[r²SCAN] rhombohedral CsK2InCl6 (space group R3), Ba-on-K substitution (Ba_K) (site 2 of 2), 1 in 6: net spin magnetisation per cell = 1 μB, largest local magnetic moment (spin contribution) = 0.376 μB
[r²SCAN] triclinic Cu4Hg2Sn2Te7I (space group P1), middle pair: pairwise interaction energy ΔE_int (positive = repulsive) = -0.166 eV
[r²SCAN] Hg2Zn2STe3 (space group Cm), (010) surface, 6.5 Å film: γ_surf = 0.19 J m-2
[HSE] monoclinic Ba2CN2Br2(010) surface (space group C2/m), 9.2 Å film: theoretical minimum direct band gap = 4.068 eV
[PET-OMat-S (machine-learned potential)] monoclinic Cs2GeBr3Cl2I (space group Cm): polycrystalline transverse sound velocity = 1.032 km/s, θD from elastic constants = 101.5 K
[HSE] TiIr, slab cut parallel to the (010) plane, about 8 Å thick ({110} on the underlying tetragonal axes), with Co for the outermost Ir: theoretical band gap = 0.00 eV
[HSE] monoclinic CuBSSe(010) surface (space group Cc), 7.2 Å film: γ_surf = 0.29 J m-2
[GGA-PBEsol] K2TaSnO6 (space group Fm-3m), neutral Sn interstitial, 30-atom cell: displacement d_max of the most displaced host atom = 1.170 Å
[HSE] tetragonal Li2AgAsS4 (space group I-42m): mh* (harmonic average over directions) = 1.239 m0
[r²SCAN+SOC] monoclinic Ag3Al(100) surface (space group C2/m), 8.0 Å film (remark: doubtful: the cells may differ in a second way, such as a distortion that only some of them made, so their differences needn't come from the stated change): average DOS within approximately ±0.2 eV of the Fermi level = 0.337 states/eV per atom
[PET-OMat-S+D3(BJ) (machine-learned potential)] trigonal RbScGeCl6 (space group P312): bulk modulus B0 = 17 GPa
[AM05] trigonal Hf2Ti2SSe7 (space group P3m1), Sc-on-Ti substitution (Sc_Ti) (site 2 of 2), 25% Sc (remark: doubtful: the average over energy may be far from the value at the Fermi level itself, and can even change the other way): average DOS within approximately ±0.4 eV of the Fermi level = 0.296 states/eV per atom
[HSE] monoclinic Sn3GeSe4 (space group Pm), Te-on-Se substitution (Te_Se) (site 1 of 4), 1 in 16: theoretical max. energy gap near EF = 1.010 eV, theoretical energy separation between the highest filled and lowest empty states = 1.010 eV
[optB88-vdW] Ru2Pt3 (space group R-3m), (10-11) surface, 7.0 Å film: average DOS within approximately ±0.2 eV of the Fermi level = 1.284 states/eV per atom
[GGA-PBEsol] orthorhombic ScNbPt2Sn2 (space group Pmn2_1), neutral native Sc interstitial (Sc_i), 24-atom cell, from the pure elements (remark: doubtful): formation energy E_f = -0.12 eV
[HSE] Pd5Ag (space group Cmmm), (010) surface, 17.6 Å film (remark: doubtful: it includes the strain energy of another functional's geometry): γ_surf = 1.46 J m-2